PET-OMAD-S (machine-learned potential) gives Sn3CSi2 [Imm2] (remark: without LO-TO splitting) a highest zone-center phonon of 847 cm-1. DFT (LDA) predicts that Cs2YbCl4 [I4/mmm] (remark: without LO-TO splitting) has a highest zone-center phonon of 281 cm-1.